{"formula": "Zr2PtS6", "sg": "P-31m", "case": "(0001) biaxial strain, ε = -1%", "xc": "HSE06+D3", "calculated direct gap E_g,dir [eV]": 2.226, "optical transition energy (median) [eV]": 4.876, "strain energy per atom [meV/atom]": 1.882, "half-trace of the in-plane stress tensor (compression negative) [GPa]": -1.296}